DFT results

When Cd-site In (site 1 of 3) in Mg$_2$Cd$_3$ZnS$_6$ (P3m1, no. 156) (substitution level 1/12) is calculated with HSE06 hybrid DFT (remark: doubtful), the net μ$_{spin}$ per cell is 0.011 μB and the largest atomic spin magnetic moment is 0.008 μB.
When Gd-site Hf in GdCu$_4$In (F-43m, no. 216) (substitution level 1/4) is calculated with r2SCAN meta-GGA (remark: doubtful), the net μ$_{spin}$ per cell is 21.76 μB and the largest atomic spin magnetic moment is 6.843 μB.
We ran GGA-PBEsol on Mg substituting for Au in NaAuO2 (Cmcm) (1 in 8) and found that its net μ$_{spin}$ per cell is 0.926 μB and its largest atomic spin magnetic moment is 0.075 μB.
When a neutral Br vacancy (5-fold site) in Cs5Br3I2 (C2/m) (30-atom cell) is calculated with r2SCAN meta-GGA, the net μ$_{spin}$ per cell is 1 μB and the largest atomic spin magnetic moment is 0.030 μB.
We ran HSE06 hybrid DFT on Mn-site Cr in barium manganese fluoride (BaMnF$_4$) (Cmc2$_1$, no. 36) (substitution level 1/4) (remark: not the ground state) and found that its net μ$_{spin}$ per cell is 19 μB and its largest atomic spin magnetic moment is 4.434 μB.
When Zn-site Cl in ZnN$_6$ (C2, no. 5) (12.5% Cl doping) is calculated with r²SCAN+D3(BJ)-ATM, the net μ$_{spin}$ per cell is 1 μB and the largest atomic spin magnetic moment is 0.145 μB.
When Si-site Bi in wurtz-stannite Ag$_2$CdSiS$_4$ (substitution level 1/4) is calculated with OFR2, the net μ$_{spin}$ per cell is 0.997 μB and the largest atomic spin magnetic moment is 0.132 μB.
When Ni-site Pd (16-fold site) in UNi$_5$ (F-43m, no. 216) (substitution level 1/20) is calculated with GGA-PBEsol (remark: doubtful), the net μ$_{spin}$ per cell is 0.166 μB and the largest atomic spin magnetic moment is 0.113 μB.
We ran WC on Cd-site Nb in cadmium telluride (CdTe) (6.25% Nb doping) (remark: doubtful: the moment doesn't fit the electron count, so bands are partly filled on this k-mesh) and found that its net μ$_{spin}$ per cell is 2.75 μB and its largest atomic spin magnetic moment is 1.554 μB.
When a neutral Mg antisite on the Zr site in Mg$_2$ZrO$_4$ (Fd-3m, no. 227) (periodic cell with 28 atoms) is calculated with r2SCAN meta-GGA, the net μ$_{spin}$ per cell is 2 μB and the largest atomic spin magnetic moment is 0.411 μB.
When Mo-site Ti (site 1 of 3) in Mo$_3$VS$_3$Se$_5$ (P3m1, no. 156) (substitution level 1/9) is calculated with HSE06 hybrid DFT (remark: doubtful), the net μ$_{spin}$ per cell is 4.761 μB.
When a neutral Ga antisite on the Mg site (next to 1 Ga, 10 Mg and 1 Mn) in Mg$_{14}$MnGa (P-6m2, no. 187) (periodic cell with 48 atoms) is calculated with rMS-RPBEl (remark: doubtful), the net μ$_{spin}$ per cell is 11.54 μB.
We ran GGA-PBEsol on Al substituting for Ga (4-fold site) in SrFeGa4 (Pmma) (1 in 16) (remark: doubtful: a label or description may not fit the structure that was computed) and found that its net μ$_{spin}$ per cell is 2.091 μB.
We ran GGA-PBEsol on a neutral Pd-on-Co antisite (next to 11 Co and 1 Pd) in Co8Pd (I4/mmm) (27-atom cell) (remark: doubtful) and found that its net μ$_{spin}$ per cell is 39.34 μB.
When Ni-site Al (site 1 of 2) in α-nickel molybdate (substitution level 1/4) is calculated with TASK, the net μ$_{spin}$ per cell is 4.992 μB and the largest atomic spin magnetic moment is 1.642 μB.
We ran GGA-PBEsol on Se-site As (site 2 of 3) in Cs$_2$La$_2$SSe$_3$ (P3m1, no. 156) (16.7% As doping) and found that its net μ$_{spin}$ per cell is 0.930 μB and its largest atomic spin magnetic moment is 0.570 μB.
We ran r²SCAN+rVV10 on O-site C (next to 2 Mg and 2 Ti) in karrooite (magnesium dititanate) (Cmcm, no. 63) (substitution level 1/30) and found that its net μ$_{spin}$ per cell is 2 μB and its largest atomic spin magnetic moment is 1.120 μB.
We ran DFT-LDA on Re substituting for Zn in wurtzite ZnS (P63mc) (1 in 24) and found that its net μ$_{spin}$ per cell is 0.942 μB and its largest atomic spin magnetic moment is 0.469 μB.
We ran r²SCAN+rVV10 on a neutral Sb monovacancy in Ba$_3$NiSb$_2$O$_9$ (P-3m1, no. 164) (periodic cell with 30 atoms) (remark: doubtful: the run may have ended in a false, metastable or unconverged electronic or spin state) and found that its net μ$_{spin}$ per cell is 5 μB and its largest atomic spin magnetic moment is 1.906 μB.
We ran TPSS on Ga substituting for Hg in NiHgF6 (R-3) (1 in 4) and found that its net μ$_{spin}$ per cell is 1 μB and its largest atomic spin magnetic moment is 0.313 μB.
We ran MS2 on Si-site B in Sr$_2$SiCN$_4$ (C2/m, no. 12) (substitution level 1/4) and found that its net μ$_{spin}$ per cell is 1 μB and its largest atomic spin magnetic moment is 0.345 μB.
We ran GGA-PBEsol on Sc-site Ca in Sr$_2$ScBiO$_6$ (P2$_1$/c, no. 14) (substitution level 1/4) and found that its net μ$_{spin}$ per cell is 0.998 μB and its largest atomic spin magnetic moment is 0.059 μB.
We ran r²SCAN+D3(BJ)-ATM on N substituting for O (next to 1 Zr) in SrLa2ZrO6 (R3) (16.7% N) and found that its net μ$_{spin}$ per cell is 1 μB and its largest atomic spin magnetic moment is 0.725 μB.
When a neutral Mo monovacancy (next to 6 Se) in WMo$_3$Se$_7$Te (Pm, no. 6) (periodic cell with 24 atoms) is calculated with HSE06+D3(BJ) (remark: doubtful), the net μ$_{spin}$ per cell is 0.500 μB and the largest atomic spin magnetic moment is 0.139 μB.